Calculated properties

In3Ga2AlAs6 (space group P-4m2), Si substituting for As (site 2 of 3), 1 in 12; DFT-r2SCAN; theoretical largest energy gap near the Fermi level 0.535 eV; theoretical ε(lowest unoccupied) − ε(highest occupied) 0.000 eV
(11$\bar{2}$0) yttrium orthoaluminate surface (space group #167), film thickness 8.0 Å; RPBE; ionisation energy 6.16 eV
(100) Ni$_{3}$CoFe$_{3}$ surface (space group #44), film thickness 3.7 Å; DFT-PBEsol; work function 4.42 eV
PtPb4 (space group P4/nbm), (100) surface, 10.0 Å film; DFT-PBEsol; work function 3.97 eV
BST50 (space group #123); DFT-PBEsol; unit-cell parameter a 5.576 Å; lattice constant c 3.937 Å; ρ 5.653 g cm⁻³; average nearest-neighbor distance ⟨d$_{NN}$⟩ 2.131 Å; average distance between Ti and its 6 nearest neighbours 1.971 Å
Al$_{6}$P$_{5}$As (space group #115), neutral As-on-P antisite (site 3 of 3), cell size N$_{atoms}$ = 48; DFT-PBEsol; theoretical largest energy gap near the Fermi level 1.302 eV; theoretical ε(lowest unoccupied) − ε(highest occupied) 1.302 eV
(100) MgHg$_{2}$SeTe$_{2}$ surface (space group #119), film thickness 6.9 Å; PBEsol+D3(BJ); electron affinity (EA) 4.43 eV
V2FePd (space group P4/mmm), neutral V-on-Fe antisite, 32-atom cell; PW91; density of states N(E) averaged over approximately E$_{F}$ ± 0.4 eV 1.149 states/eV per atom
Na$_{3}$SbSe$_{3}$S (space group #160); PET-OMat-S (machine-learned potential); G$_{VRH}$ 6.96 GPa; Hill-averaged Young's modulus 18.45 GPa; maximum phonon frequency at Γ (simulation cell) 356.7 cm^-1; enthalpy of mixing ΔH$_{mix}$ from the I$\bar{4}$3m end members Na$_{3}$SbS$_{4}$ and Na$_{3}$SbSe$_{4}$ -2.420 meV per atom; Poisson's ratio (Hill) 0.324; polycrystalline P-wave velocity 2.726 km/s
Ag$_{2}$CuRh (space group #65); PET-OMat-S (machine-learned potential); aggregate shear-wave velocity V$_{S}$ 2.017 km/s; Debye temperature derived from elastic moduli 271.6 K
TiSiN2O (space group Cc), Ge substituting for Si, 1 in 6; r2SCANh; theoretical largest energy gap near the Fermi level 3.652 eV; theoretical ε(lowest unoccupied) − ε(highest occupied) 3.652 eV
Al$_{5}$P$_{3}$As$_{2}$ (space group #44); vdW-DF-cx (remark: doubtful); electron effective mass 0.34 mₑ
scheelite-type SrMoO4 (space group I41/a), (001) surface, 6.1 Å film; DFT-r2SCAN; specific surface energy 0.51 J/m^2
lithium indium oxide (space group #166); DFT-PBEsol; static ε$_{r}$ 27.4
(010) lead sesquioxide surface (space group #63), film thickness 5.5 Å; DFT-PBEsol; specific surface energy 0.35 J/m^2
Bi3SbTe6 (space group P1); DFT (LDA); theoretical ε(lowest unoccupied) − ε(highest occupied) 0.171 eV